Computed values

At the DFT-LDA level, monoclinic InAl₃Ga₂Se₅S (Cm, monoclinic) shows a hole conductivity effective mass (directional harmonic mean) of 0.341 m_e.
According to HSE, the (11-20) surface of ScCuOS (R-3m) (7.2 Å film) has a valence band maximum below the vacuum level of 5.62 eV.
According to HSE, rhombohedral Sr₂AuN (11-20) (R-3m, rhombohedral) (t_film = 5.7 Å) has a calculated band-gap energy of 0.24 eV.
At the HSE level, orthorhombic HfCoSi₂ (Cmcm, orthorhombic) shows a density of electronic states g(E) within roughly 0.2 eV on either side of the Fermi level of 0.298 states/eV per atom.
At the r²SCAN level, the point defect Se_{As} (site 1 of 2) in monoclinic ordered CdSnAs₁.₅Sb₀.₅ (C2, monoclinic) (1 of 12 replaced) shows a cell length a of 13.85 Å, a lattice parameter b of 6.243 Å, a lattice parameter c of 6.284 Å, an average of the 4 shortest interatomic distances from the doping site of 2.752 Å and a volume change per atom of 0.958 %.
At the N12-SX level, rhombohedral Sc₆TeO₁₂ (11-20) (R-3, rhombohedral) (t_film = 9.2 Å) shows a calculated Eg^dir of 4.659 eV.
According to r²SCAN+rVV10, tetragonal gallium antimonide (GaSb) (I-4m2, tetragonal) has a density of electronic states g(E) within roughly 0.2 eV on either side of the Fermi level of 0.366 states/eV per atom and an average vF of 12.63 10⁵ m/s.
At the DFT-LDA level, tetragonal TiNbMoZn (110) (P4mm, tetragonal) (t_film = 6.9 Å) (remark: doubtful: it includes the strain energy of another functional's geometry) shows a surface formation energy of 2.60 J/m².
At the GGA-PBEsol level, the point defect Cu_{Pt} (site 2 of 3) in tetragonal Sr₂Pt₄Zn₃Al (P-4m2, tetragonal) (x_Cu = 12.5%) shows a density of electronic states g(E) within roughly 0.4 eV on either side of the Fermi level of 0.387 states/eV per atom.
At the r²SCAN level, tetragonal SrIr₂Si₂ (I4/mmm, tetragonal) shows a density of electronic states g(E) within roughly 0.4 eV on either side of the Fermi level of 0.260 states/eV per atom.
At the HSE level, monoclinic CrTiTaC₃ (Cm, monoclinic) (remark: doubtful) shows a density of electronic states g(E) within roughly 0.4 eV on either side of the Fermi level of 0.098 states/eV per atom and a largest single-site spin moment (m_max) of 2.378 μ_B.
According to HSE, the point defect As_{Se} (site 2 of 2) in monoclinic ordered In₀.₅Al₀.₅Se (Cc, monoclinic) (1 of 16 replaced) has a calculated largest eigenvalue gap in the neighborhood of the Fermi level of 0.628 eV.